DFT results

crystal & space group & case & method & remark & result \\
\hline
single Re atom adsorbed on unsupported monolayer h-BN with an O-substituted B vacancy (3 rim sites occupied by O) & - & at the global minimum of the potential energy surface & r2SCAN+rVV10 & - & absolute out-of-plane displacement from the sheet mid-plane 0.88 Å; Re Bader charge 0.76 e; Hirshfeld moment on Re 2.37 μB; net spin magnetization 3 μB; minimum Re–O distance 1.90 Å; minimum Re–B distance 2.06 Å \\
gaseous SH(OiPr)⁺ & - & doublet, cation of: hydrido(isopropoxo)sulfur & ωB97X-D3(BJ) & the ion is at best metastable & zero-point energy 2.941 eV \\
Al2O3 on a 4H-SiC(0001) substrate & - & Al atom (bonded to 4 O at 1.80 to 2.14 Å and 1 C at 2.06 Å; 1.1 Å into the amorphous Al2O3 from the interface at the C face (000-1) of 4H-SiC) in a stack & r2SCAN ΔSCF on HSE06 geometries & atoms' shifts narrowly missed their lab check; one small model of the interface; the frozen core made Al's shifts 12% off in test molecules & Al 2p XPS peak shift towards higher binding energy from the average position inside the amorphous Al2O3 -0.60 eV \\
Si2ON2 & Cmc21 & As on N's site & DD-RSH-CAM & this charge state isn't settled & minimum As–Si interatomic distance in charge state -3 2.18 Å; Δr(As) from the lattice site, q = -3 2.22 Å \\